Crystal & Symmetry & Method & Formation energy from the elements [eV atom⁻¹] \\
\hline
RbAlP₂ & P2₁2₁2₁, No. 19 & r2SCAN & -0.64 \\